DFT results

amorphous Ga-Zn oxide (Ga:Zn = 1:5), O atom (bonded to 1 Ga and 3 Zn; 3.79 Å from the defect) at an O vacancy holding one H (charge +1; as H on metal; the missing O was bonded to 1 Ga and 3 Zn; nearest metals Ga at 1.8 Å, Zn at 2.1 Å, Zn at 2.6 Å, Zn at 2.8 Å and Ga at 3.2 Å)
functional: DFT-r2SCAN
remark: such values missed their lab check; a learned potential made the glass
quadrupole coupling C_Q of ¹⁷O: -3.03 MHz
field-gradient asymmetry η: 0.78

amorphous In-Ga-Zn oxide (In:Ga:Zn = 3:2:1), O atom (bonded to 3 Ga; 3.41 Å from the defect) at interstitial H (charge -1; as a hydroxyl; nearest metals Ga at 2.3 Å, Zn at 2.6 Å, In at 2.7 Å, Ga at 2.7 Å and Ga at 3.0 Å)
functional: DFT-r2SCAN
remark: not checked against measurements; a learned potential made the glass; it may ionize in a larger cell; metals trap two of the electrons, and in HSE06 such forms are almost never as stable as charge +1; without the cell's charged background, about 0.2 eV higher per unit of positive charge; with the core hole its sign may differ
initial-state O 1s binding-energy shift (relative to its element's mean in the defect-free film): 0.54 eV
initial-state O 1s binding-energy shift (relative to the same atom without the defect): -0.14 eV

Nb_Mo in the first atomic plane of stepped Mo(321)
functional: r2SCAN+rVV10 on rescaled rev-vdW-DF2 geometries
remark: the same calculation in rev-vdW-DF2 missed its lab check on pure metals
substitution energy (Nb taken from solid Nb, Mo returned to solid Mo): -0.50 eV
segregation energy (from the like site 4.0 Å deep, negative if this site is favored): -0.10 eV

2H-aluminium nitride, substitutional Si on the Al site complexed with an Al vacancy defect, charge -1, spin 1/2, about C1 symmetry, nucleus: Al with 4 N at 1.87 to 1.90 Å, 1.87 Å from the atom with the most spin, the lower in isotropic coupling's size of 2 such
functional: DFT-HSE06
remark: the isotropic part lacks core polarization
principal ²⁷Al hyperfine value (smallest in size): -26.0 MHz
principal ²⁷Al hyperfine value (middle in size): -29.5 MHz
principal ²⁷Al hyperfine value (largest in size): -30.1 MHz

reaction SiH<sub>3</sub>Cl* → SiH<sub>2</sub>Cl* + H* on Si-terminated MnP-type RhSi(011) (axes b < a < c) precovered with 10.1 F per nm², A = 1.58 nm²
functional: rev-vdW-DF2
remark: this method missed its lab check on clean surfaces' barriers; the surface itself rearranges; the layer rearranges into a lower form than its reference; an adsorbed state may be short-lived; the layer has a lower arrangement that the search missed; the saddle has no imaginary mode on a rigid slab; counts from the reactant's rearranged layer; may include a further rebuilding of the surface; the saddle is mainly another motion than the bond's breaking
activation barrier from the adsorbed reactant: 0.06 eV

zinc-blende GaAs in F-43m, Ir on Ga's site, charge +1, spin 1/2, about C3v symmetry, nucleus: As with 1 Ir at 2.40 Å and 3 Ga at 2.48 Å, 2.4 Å from the atom with the most spin
functional: DD-PBE0 on HSE06 geometries
remark: sensitive to the k-mesh; rough, as it's sensitive to the k-mesh; the isotropic part lacks core polarization
isotropic ⁷⁵As hyperfine coupling a: 157 MHz
axial ⁷⁵As hyperfine coupling b (A∥ = a + 2b): 45.1 MHz

amorphous InGaZnO_x (In/Ga/Zn molar ratio 1/4/1), Ga atom (bonded to 5 O at 1.87 to 1.95 Å), sample 4, generated by quenching, no defect introduced
functional: DFT-r2SCAN
remark: such values missed their lab check; a learned potential made the glass
quadrupole coupling C_Q of ⁷¹Ga: 23.3 MHz
field-gradient asymmetry η: 0.27

bare Cu2O(111), reaction CuCl(CO)* + H* (on O) → Cu vacancy holding 1 H + CuCl(CO)(g) at a top Cu atom (originally bonded to 1 O), 1.24 nm² cell
functional: r2SCAN+rVV10
remark: not checked against measurements; a state may be metastable; its electronic state is in doubt
desorption energy of the etch product: 2.29 eV

lead monotelluride in Fm-3m, (111) surface plane, Te atom 1.53 Å below the topmost atom on the Pb-terminated side of a relaxed 18.9 Å thick (1×1) slab, other side Te-terminated, cleaved between planes 1.89 Å apart
functional: DFT-r2SCAN
remark: may depend on the slab's thickness
outward displacement from the bulk site: 0.64 Å
lateral displacement from the bulk site: 0.00 Å
Bader charge: -0.66 e
shortest Te-Pb distance: 3.074 Å

alpha-aluminum(III) oxide, substitutional Mg on the Al site complexed with substitutional Mg on the Al site, charge -1, spin 1/2, about C1 symmetry, nucleus: O with 4 Al at 1.87 to 2.02 Å, 2.51 Å from the atom with the most spin
functional: DFT-HSE06
remark: the sign means little, as η is near 1
quadrupole coupling eQVzz/h of ¹⁷O: -0.93 MHz
field-gradient asymmetry η: 0.95

polar orthorhombic (Pca21) Hf0.5Zr0.5O2 with Zn on 6.25% of the cation sites and W on 6.25% of the cation sites, stress-free, one quasi-random Hf14Zr14Zn2W2O64 cell
functional: DFT-HSE06
remark: not checked against measurements
Hill bulk modulus: 180 GPa
Hill shear modulus: 98 GPa

near-interface O vacancy in the Al-doped HfO<sub>2</sub>/SiO<sub>2</sub>/Si(001) gate stack, 0.8 Å into the amorphous SiO2 from interface 2, the first interface of SiO2 with HfO2, total charge 0, reaction: Si-Si + a free H atom → Si• + H-Si, or a bridge of H
functional: DFT-r2SCAN
remark: one path at one site in one model; may include a change elsewhere in the stack; the start is hardly a minimum; not checked against measurements
energy of the initial state relative to the neutral site alone and a free H atom: -0.02 eV

gas-phase ligand exchange Co(Me-amd)2 + Al(CH3)3 → Co(Me-amd)(CH3) + Al(Me-amd)(CH3)2, Me-amd: N,N'-dimethylacetamidinate
functional: transition-state theory with Eckart tunneling on ωB97M-V//ωB97X-D3(BJ)
remark: not checked against measurements; in ωB97M-V at 300 °C it's limited by collisions, so only an upper bound; overstated, as the saddle lies below the reactants
log10 of the reaction probability per collision (100 °C, high-pressure limit): 0.0
log10 of the reaction probability per collision (200 °C, high-pressure limit): 0.0
log10 of the reaction probability per collision (300 °C, high-pressure limit): -0.2
log10 of the reaction probability per collision (400 °C, high-pressure limit): -0.8

otherwise clean Si(001)-2×1, with one Ge atom just under the site, reaction GeH3* → GeH2* + H* (decomposition of an adsorbed fragment; the group's H moves to a surface Si atom that is two bonds from its site) at the two atoms of one dimer (Si-GeH3 and Si-H), 2.36 nm² cell
functional: r2SCAN+rVV10
remark: not checked against measurements
reaction energy: 0.47 eV
reaction energy (to the product, at the best site found): -1.09 eV

a-Ga-Zn-O (cation ratio Ga:Zn = 1:1), O atom (bonded to 2 Ga and 1 Zn at 1.84 to 1.97 Å), sample 6, generated by quenching, no defect introduced
functional: HSE06 on r2SCAN geometries
remark: such values missed their lab check; a learned potential made the glass; the sign means little, as η is near 1
quadrupole coupling C_Q of ¹⁷O: 3.96 MHz

gold at the commensurate interface between Cu(111) and the Ta-terminated (0001) surface of trigonal Ta<sub>2</sub>N, 0.72 nm² of interface per solute atom, surface cell ratio 13:9, relative rotation 13.9°, residual Ta<sub>2</sub>N strain -1.2% / -1.2%
functional: DFT-r2SCAN
remark: not checked against measurements; an idealized interface, with no sites tried inside the Ta2N; the conductor would break within itself first
free-surface segregation energy from a substitutional site in bulk Cu (negative if bound) (solute on the Cu fracture surface): -0.63 eV